DFT (PBEsol) predicts that β-nickel monoaluminide (+1% axial strain in the [110] direction) has a calculated bandgap of 0.00 eV. In experiments on unstrained NiAl (CsCl structure, Pm-3m), the band gap is 0 eV (metallic, no gap).

hybrid DFT (HSE06) predicts that a freestanding sheet of cadmium(II) iodide (CdI$_{2}$) has a calculated bandgap of 3.52 eV.

DFT (PBE) gives Hf$_{3}$Sn$_{3}$N$_{8}$ (space group R$\bar{3}$m) (fixed Hf$_{3}$Ge$_{3}$N$_{8}$ cell) a calculated bandgap of 0.63 eV.

DFT (PBE) gives Ni$_{3}$Cu$_{5}$ (space group P2/m) (-0.75% (010) biaxial strain) a calculated bandgap of 0.00 eV.